Computed values

| Crystal | System | Functional | Remark | Ligand uptake energy (negative = exothermic) [eV] |
|---|---|---|---|---|
| F-terminated m-HfO2(-111) (18.3 F nm⁻²) | reaction Hf* + F* + Hacac(g) → Hf(acac)* + HF(g) at a top Hf atom (originally bonded to 6 F; already out on the surface, 6.3 Å from its lattice site), for a reconstructed variant of the surface, lateral cell area 1.31 nm² | rev-vdW-DF2//r2SCAN+rVV10 | not checked against measurements; the surface has many rebuilt forms, and lower ones may exist; the surface is metastable, as it has a lower form | -0.75 |